Computed values

[transition-state theory on rev-vdW-DF2//r²SCAN+rVV10] amorphous SiO2 with 4.1 OH/nm², reaction [C2H3O2]* + Ru(EtCp)2 → EtCp* + [C2H3O2]Ru(EtCp) (Ru(EtCp)2 = bis(ethylcyclopentadienyl)ruthenium) at a full inhibitor layer of acetic acid (bound by AcOH + OH* → C2H3O2* + H2O; 3.4 per nm²), 1.45 nm² periodic slab, gas held at 10 Pa (remark: not checked against measurements; from a constrained structure, not a true saddle; one patch of a glass that a learned potential made; the slab has a lower form; with estimated vibrations): common logarithm of the forward reaction rate coefficient (per second, from the adsorbed state) at 250 °C = -18.0